Simulation summary

With r2SCAN+rVV10, we obtain for AgNbSe2 [P63mc] a formation energy from the elements of -0.69 eV per atom.